Pd13B2 (P-1), Pt substituting for Pd (site 6 of 7), 1 in 26 by r2SCAN → density of states within about 0.4 eV of the Fermi energy 0.950 states/eV per atom
Zr₂AgAl (No. 123), substitutional Tl on the Al site (Tl(Al)), 1 out of 8 by vdW-DF3-opt1 → density of states within about 0.4 eV of the Fermi energy 0.777 states/eV per atom
W₂Ru₅Co (No. 38), substitutional Zr on the W site (Zr(W)) (site 1 of 2), 1 out of 8 by HSE06 → density of states within about 0.4 eV of the Fermi energy 0.717 states/eV per atom
Zr₄ZnO₂ (No. 11), neutral missing Zn atom (V(Zn)), 28-atom host supercell by r2SCAN → density of states within about 0.4 eV of the Fermi energy 0.483 states/eV per atom
Ta₄Pt (No. 87) by BEEF-vdW → density of states within about 0.4 eV of the Fermi energy 0.771 states/eV per atom
Mg2Pt (I4/mcm), Mn substituting for Mg, 1 in 16 by HSEsol → density of states within about 0.4 eV of the Fermi energy 0.261 states/eV per atom, spin polarization ratio near the Fermi energy -3.78 %, total spin moment per cell 4.689 μ_B, largest local magnetic moment (spin contribution) 4.485 μ_B
Ti₄RhPd (No. 123), neutral missing Rh atom (V(Rh)), 54-atom host supercell by LAK → density of states within about 0.4 eV of the Fermi energy 0.653 states/eV per atom
MgTiPtPd (F-43m), neutral Pt-on-Mg antisite, 32-atom cell by r2SCAN → density of states within about 0.4 eV of the Fermi energy 0.708 states/eV per atom